Calculated properties

With r²SCAN, we obtain for SiO2 (Pna21) a formation energy from the elements of -3.02 eV per atom. When SiO2 (alpha quartz, P3121) is measured, the formation enthalpy is -910.7 kJ/mol (single crystal, 298.15 K).

With r²SCAN, we obtain for TlY2BiTa2O12 (P2/c) a formation energy from the elements of -2.65 eV per atom.

With r²SCAN, we obtain for rocksalt InAs a formation energy from the elements of -0.15 eV per atom. In the lab, InAs (zincblende, F-43m) shows a formation enthalpy of -57.7 kJ/mol (300 K).

Calculations on TiVO3 (R-3, #148) with r²SCAN yield a formation energy from the elements of -2.99 eV per atom.

With r²SCAN, we obtain for TiTaC (Imma, #74) a formation energy from the elements of -0.65 eV per atom.

Calculations on NiAs-type MgS (P63/mmc) with r²SCAN yield a formation energy from the elements of -1.65 eV per atom. Experiment gives MgS (Fm-3m) a formation enthalpy of -1.793 eV/atom (298.15 K).

With r²SCAN, we obtain for Fe5Co4Al (P4/mmm) a formation energy from the elements of -0.19 eV per atom.

With r²SCAN, we obtain for ScTi3V4Mo4B8C4 (Cmmm, #65) a formation energy from the elements of -0.76 eV per atom.